First-principles data

Formula & Space group & Theory & Result \\
\hline
KLu$_2$NbO$_6$ & C2/m, no. 12 & DFT (PBEsol) & lowest optical phonon frequency at Γ (imaginary shown as negative) 58.02 cm⁻¹; mean clamped-ion dielectric constant 4.261; long-wavelength refractive index n$_∞$ averaged over polarisation directions 2.064 \\
As$_3$Ga$_2$In & Imm2, no. 44 & DFT (PBEsol) & lowest optical phonon frequency at Γ (imaginary shown as negative) 57.75 cm⁻¹; κ$_l$,avg (300 K) 17.66 W/(m K); isotopically pure lattice thermal conductivity κ$_{pure}$ at room temperature, averaged over x, y and z 17.77 W/(m K) \\